{"formula": "CaMgGe4O10", "sg": "Pmc2_1", "xc": "DFT (PBEsol)", "energy relative to the composition-weighted average of CaGe2O5 and MgGe2O5 in their Pbam forms [meV atom⁻¹]": 7.061}